| Crystal | Symmetry | Case | Method | Remark | CBM depth below vacuum [eV] |
|---|---|---|---|---|---|
| ordered LaAs₀.₅Sb₀.₅(112̄0) surface | P6₃/mmc, hexagonal | thickness t = 8.8 Å | r2SCAN | - | 3.13 |
| HgPF6Br | - | sheet | WC | doubtful | 6.68 |
| Ba₂AuP(110) surface | Fm3̄m, cubic | thickness t = 13.8 Å | LDA | - | 2.93 |
| HgGaTeI | P3m1, trigonal | sheet, 3-layer-thick film | optB88-vdW | doubtful | 3.96 |
| InSbS | C2/m, monoclinic | sheet, 1-layer-thick film | r²SCAN+D3(BJ) | - | 3.39 |
| Pb₂CdS₃(001) surface | Immm, orthorhombic | thickness t = 12.1 Å | LAK | - | 3.02 |
| InAl₂P₂As(100) surface | I4̄m2, tetragonal | thickness t = 4.0 Å | PBEsol | - | 3.71 |
| Cs2TeCl4I2 | I4/mmm | (101) surface, 18.8 Å film | r2SCAN | - | 3.83 |
| CaGe₂As₂ | R3̄m, rhombohedral | sheet, 2-layer-thick film | LDA | - | 4.00 |
| MnAs2F12 | - | neutral F vacancy (site 5 of 6) in a sheet, 45-atom cell | r2SCAN | doubtful | 7.68 |
| ZrTeS₄ | - | selenium substitutional on sulfur (Se(S)) (next to 2 Te and 1 Zr) in a sheet, 1 out of 48 | r2SCAN | doubtful: the cells may differ in a second way, such as a distortion that only some of them made, so their differences needn't come from the stated change | 4.75 |
| KNCO(112̄0) surface | R3m, rhombohedral | thickness t = 10.4 Å | r2SCAN | - | 0.93 |
| CaZnGe(112̄0) surface | P6₃/mmc, hexagonal | thickness t = 8.5 Å | PBEsol | - | 3.54 |
| CsAuSe₂S(001) surface | C2/c, monoclinic | thickness t = 7.0 Å | MS0 | - | 2.90 |
| Mg₃Sn₅O₈ | Cmm2, orthorhombic | sheet, 1-layer-thick film | HSE06+D3 | doubtful | 2.62 |
| Pb₃CdS₄(100) surface | Imm2, orthorhombic | thickness t = 4.1 Å | r2SCAN | - | 2.73 |
| W2TiSiC4 | P3m1 | (11-20) surface, 8.0 Å film | optB86b-vdW | - | 4.59 |
| CsRbIn2O2 | Cm | (010) surface, 5.3 Å film | r²SCAN+D3(BJ)-ATM | doubtful: the cells may differ in a second way, such as a distortion that only some of them made, so their differences needn't come from the stated change | 2.09 |
| KZrF₅(001) surface | Immm, orthorhombic | thickness t = 13.7 Å | HSE06 | - | 2.78 |
| Ra₂TeH₂(101) surface | I4/mmm, tetragonal | thickness t = 12.7 Å | PBEsol | - | 0.91 |
| CV₂ | - | (110) film, slab thickness of about 7 Å | TASK | - | 2.23 |
| ordered Si₀.₅Sn₀.₅(100) surface | Pmna, orthorhombic | 4.2 Å thick hydrogen-passivated film | HSE06 | - | 3.05 |
| TeSe₅(100) surface | C2, monoclinic | thickness t = 15.8 Å | LDA | - | 5.32 |
| ordered GaSe₀.₅S₀.₅ | R3m, rhombohedral | sheet, 1-layer-thick film | r²SCAN+D3(BJ) | doubtful | 3.48 |
| Ag₂PdO₂(110) surface | C2/m, monoclinic | thickness t = 5.6 Å | HSE06 | - | 4.97 |
| ordered Ga₀.₄Al₀.₆As₀.₆Sb₀.₄(100) surface | Imm2, orthorhombic | thickness t = 8.3 Å | LDA | - | 4.18 |
| Ag₂Au₂AsF(010) surface | Fdd2, orthorhombic | thickness t = 3.6 Å | PBEsol | - | 4.06 |
| NaAg₂Cl₃(100) surface | I4/mmm, tetragonal | thickness t = 9.7 Å | AM05 | - | 3.38 |
| scheelite-type sodium rhenate(VII) | - | (001) facet, thickness t = 8.7 Å | AM05 | - | 4.24 |
| SrCa₂Te₃(001) surface | Immm, orthorhombic | thickness t = 6.8 Å | r2SCAN | - | 3.03 |
| SnBr₂ (tin dibromide) | P3̄m1, trigonal | sheet, 1-layer-thick film | MS2 | - | 4.11 |
| Y₂O₃ (yttrium sesquioxide) | - | (001) film, slab thickness of about 13 Å | r2SCAN | - | 1.30 |